Calculated properties

Calculations on the (11-20) surface of LiMoC2 (R-3m) (7.7 Å film) with GGA-PBEsol yield a surface formation energy of 0.80 J/m2.